Ga1 Li1 Ni1 Pt1 (F-43m) / r2SCAN / average DOS within approximately ±0.2 eV of the Fermi level: 0.442 states/eV per atom / average Fermi velocity: 5.342 10⁵ m/s
Cu1 Hf2 Ir1 Ti2 (P4/mmm), biaxially strained by -2.4% in the (001) plane / vdW-DF-C09 / average DOS within approximately ±0.2 eV of the Fermi level: 0.508 states/eV per atom
Bi2 Te3 (C2/m), at a pressure of 2 GPa / LDA / average DOS within approximately ±0.2 eV of the Fermi level: 0.087 states/eV per atom
Al3 Cu2 (P-3m1), ε_biax = +1.6% in the (10-10) plane, all other strains zero / r2SCAN+D3(BJ) / average DOS within approximately ±0.2 eV of the Fermi level: 0.237 states/eV per atom
Mo1 N4 Nb3 (P-6m2), ε_biax = +1.5% in the (0001) plane, all other strains zero / rev-vdW-DF2 / average DOS within approximately ±0.2 eV of the Fermi level: 0.311 states/eV per atom / elastic strain energy: 11.21 meV/atom / mean in-plane normal stress in the tension-positive convention: 11.28 GPa
Ba3CaLa2N4 (Pm) / PBEsol / average DOS within approximately ±0.2 eV of the Fermi level: 0.363 states/eV per atom
La4PSe3 (I4/mmm), +2.25% biaxial strain in the (001) plane / r2SCAN+D3(BJ)-ATM / average DOS within approximately ±0.2 eV of the Fermi level: 0.513 states/eV per atom
Nb5 Ni2 (I4/mmm), at the lattice parameters of Nb5Pd2 / LDA / average DOS within approximately ±0.2 eV of the Fermi level: 1.127 states/eV per atom
Cu6 Ir1 (R-3m) / PBEsol / average DOS within approximately ±0.2 eV of the Fermi level: 0.466 states/eV per atom
Ge2 Mn1 Ru1 Y1 (I-4m2) / r2SCAN / average DOS within approximately ±0.2 eV of the Fermi level: 0.323 states/eV per atom / spin polarisation near the Fermi level: 16.15 % / maximum local spin moment: 3.254 Bohr magnetons
Fe4 Ni3 Pt2 (Imm2) / PBEsol / average DOS within approximately ±0.2 eV of the Fermi level: 1.000 states/eV per atom / spin polarisation near the Fermi level: -60.48 % / maximum local spin moment: 2.771 Bohr magnetons
Cr3 W1 (Immm) / r2SCAN / average DOS within approximately ±0.2 eV of the Fermi level: 0.618 states/eV per atom / average Fermi velocity: 5.063 10⁵ m/s
Mo1 Pt3 Ti4 (P4/mmm), at the lattice parameters of Ti4MoCo3 / LDA / average DOS within approximately ±0.2 eV of the Fermi level: 1.071 states/eV per atom
Ag1 Mo1 Ni2 (P4/mmm) / LDA / average DOS within approximately ±0.2 eV of the Fermi level: 0.697 states/eV per atom / average Fermi velocity: 4.264 10⁵ m/s
Al4 Ba1 (I4/mmm), biaxially strained by -1.5% in the (001) plane / SCAN / average DOS within approximately ±0.2 eV of the Fermi level: 0.232 states/eV per atom / elastic strain energy: 3.625 meV/atom / mean in-plane normal stress in the tension-positive convention: -1.647 GPa
Al5 Pt1 (P-3m1), at the lattice parameters of NiAl5 / MS0 / average DOS within approximately ±0.2 eV of the Fermi level: 0.341 states/eV per atom
Hf2 Mn3 Nb1 (R-3m) / vdW-DF-C09 / average DOS within approximately ±0.2 eV of the Fermi level: 0.906 states/eV per atom / spin polarisation near the Fermi level: 16.72 % / maximum local spin moment: 1.225 Bohr magnetons
Au4 Rh1 (Immm) / r2SCAN+rVV10 / average DOS within approximately ±0.2 eV of the Fermi level: 0.754 states/eV per atom
Co2 Mo1 Si3 Ti3 (Amm2) / r2SCAN / average DOS within approximately ±0.2 eV of the Fermi level: 0.542 states/eV per atom
Hf2WAl2Ga (C2/m), +4.5% shear strain between [001] and [010] / PBEsol / average DOS within approximately ±0.2 eV of the Fermi level: 0.628 states/eV per atom / elastic strain energy: 9.188 meV/atom / shear stress: 3.792 GPa
B1 Co1 (Pnma), biaxially strained by +1.5% in the (100) plane / TPSS / average DOS within approximately ±0.2 eV of the Fermi level: 0.185 states/eV per atom
Cu3 Mo1 (Pmmm) / optB88-vdW / average DOS within approximately ±0.2 eV of the Fermi level: 0.628 states/eV per atom / average Fermi velocity: 3.685 10⁵ m/s
C3 La2 Ta2 (C2/m) / optPBE-vdW / average DOS within approximately ±0.2 eV of the Fermi level: 0.685 states/eV per atom
CmPt2 (Fd-3m), at 12 GPa / LDA / average DOS within approximately ±0.2 eV of the Fermi level: 0.523 states/eV per atom / spin polarisation near the Fermi level: -21.54 % / maximum local spin moment: 6.567 Bohr magnetons